Computed values

| compound | space group | case | functional | remark | result |
|---|---|---|---|---|---|
| Rh | No. 225 | under equibiaxial tensile strain in the (111) plane, relaxed along the normal | DFT (r2SCAN) | run without spin, though a magnetic state lies lower at the highest stress | perpendicular strain ε_⊥ at an in-plane biaxial strain of 0.8% -0.4 %; perpendicular strain ε_⊥ at an in-plane biaxial strain of 2% -1.1 %; perpendicular strain ε_⊥ at an in-plane biaxial strain of 4% -2.1 %; perpendicular strain ε_⊥ at an in-plane biaxial strain of 6% -3.1 %; perpendicular strain ε_⊥ at an in-plane biaxial strain of 8% -4.2 % |
| WC | No. 187 | WC-type crystal, [1-100] shear loading on (0001), cell otherwise free to relax | DFT (r2SCAN) | - | normal strain ε_n across the shear plane at γ = 1.4% 0.0 %; normal strain ε_n across the shear plane at γ = 3.5% 0.0 %; normal strain ε_n across the shear plane at γ = 7% 0.2 %; normal strain ε_n across the shear plane at γ = 10.5% 0.4 %; normal strain ε_n across the shear plane at γ = 12.2% 0.6 %; normal strain ε_n across the shear plane at γ = 14% 0.7 % |